Simulation summary

| Compound | Case | Method | Magnetic moment [μB per atom] |
|---|---|---|---|
| Br1 Cl1 Fe1 I2 Mg1 | nanosheet | DFT (PBEsol) | 0.67 |
| β-Co(001) surface | film 6.9 angstroms in thickness | revPBE | 1.72 |